DFT results

β-SiC, Ta_C, defect charge +1, Ta in a relaxed off-site position, scattering by free carriers excluded, 1e20 defects per cm³
functional: PBEsol (partly with r2SCAN force constants) + T-matrix and Boltzmann transport
remark: the same calculation in r2SCAN missed its lab check on dopants that give free carriers; the defect's scattering is probably a little low; may not be converged in the phonon mesh; from a small supercell, whose images affect the defect strongly
lattice thermal conductivity at room temperature with a boundary scattering length of 20 nm: 24.8 W/m·K
lattice thermal conductivity at room temperature with a boundary scattering length of 100 nm: 45.7 W/m·K
lattice thermal conductivity at room temperature with a boundary scattering length of 1000 nm: 63.4 W/m·K